Calculated properties

Heusler Au$_2$ScAl, r2SCAN structure
functional: HSE06
product ρλ of resistivity and mean free path (constant mean free path): 10.7 ×10⁻¹⁶ Ω m²

one Ca atom on a free-standing h-BN sheet, one layer thick, with a 21.8° grain boundary built from 5-7 dislocation cores with N-N bonds, at the transition state for passing through
functional: r2SCAN+rVV10
deformation energy of the sheet: 9.34 eV

O$_2$ adsorbate on the Al/Co-terminated CoAl(110) facet
functional: optB88-vdW//rev-vdW-DF2
remark: the same calculation in rev-vdW-DF2 missed its lab check on binding energies; some starts fell apart, so it may be short-lived
harmonic free energy of adsorption at 10 Pa (200 °C): -1.13 eV
harmonic free energy of adsorption at 10 Pa (300 °C): -0.88 eV
harmonic free energy of adsorption at 10 Pa (400 °C): -0.64 eV

4H-SiC (P6$_3$mc, no. 186), $\mathrm{Cl_{C}}$–$\mathrm{Va_{Si}}$ center, 4H polytype, charge +2, spin 3/2, on the hexagonal site of Si and the quasi-cubic site of C, about Cs symmetry, nucleus: Si with 4 C at 1.85 to 1.89 Å, 1.85 Å from the atom with the most spin, mean of 2 alike
functional: HSE06
remark: a state with opposed spins is lower; the ground state is unsure; the isotropic part lacks core polarization
principal ²⁹Si hyperfine value (smallest in size): 10.8 MHz
principal ²⁹Si hyperfine value (middle in size): 10.9 MHz
principal ²⁹Si hyperfine value (largest in size): 11.2 MHz

gas-phase ligand exchange between B(CH$_3$)$_3$ and BH$_3$ to form BH(CH$_3$)$_2$ and BH$_2$CH$_3$
functional: ωB97M-V//ωB97X-D3(BJ)
remark: not checked against measurements
reaction enthalpy at 298 K: -3.8 kJ/mol
Gibbs energy of reaction at 100 °C and 1 bar: -15.2 kJ/mol
Gibbs energy of reaction at 200 °C and 1 bar: -18.8 kJ/mol
Gibbs energy of reaction at 300 °C and 1 bar: -22.4 kJ/mol
Gibbs energy of reaction at 400 °C and 1 bar: -26.1 kJ/mol

bare (010) surface of NiSi (space group Pnma, b < a and b < c), B atom (in BF2; bonded to 2 F, and to Si of the surface) of reacted BF3 (split into BF2 (on Si) and F (on Si)), coverage 0.89 per nm²
functional: RPBE ΔSCF on r2SCAN+rVV10 geometries
remark: its lab check passed, but had no case like this; the thin slab distorts; the surface is metastable, as it has a lower form; other products may be lower
core-level B 1s binding energy (from the Fermi level, calibrated to one measured line): 191.82 eV

beta-Si3N4 (P63/m), P on Si's site next to a vacancy of N, charge +1, spin 1/2, on the N site with 3 Si at a mean 1.74 Å, about C1 symmetry, nucleus: Si with 4 N at 1.72 to 1.75 Å, 2.91 Å from the atom with the most spin
functional: PBEsol on HSE06 geometries
remark: this charge is never the stable one; the isotropic part lacks core polarization
isotropic ²⁹Si hyperfine coupling a: -23.4 MHz
axial ²⁹Si hyperfine coupling b (A∥ = a + 2b): -1.90 MHz

Mg$_2$Ni$_3$P (R-3m, no. 166), averaged over orientations, single crystal with fully diffuse surfaces
functional: RPBE + a Boltzmann size-effect model
remark: not checked against measurements; its bulk resistivity comes from a calculation that missed its lab check
square-wire resistivity at 295 K (5 nm wide): 51.0 μΩ cm
square-wire resistivity at 295 K (10 nm wide): 36.7 μΩ cm
square-wire resistivity at 295 K (20 nm wide): 29.6 μΩ cm
square-wire resistivity at 295 K (50 nm wide): 25.6 μΩ cm